Computed values

Formula; Space group; Case; Theory; Density of states within about 0.4 eV of the Fermi energy [states/eV per atom]
rhombohedral AlAu4P10; R3m; neutral P vacancy (site 3 of 4), 30 atoms/cell; r2SCAN; 0.191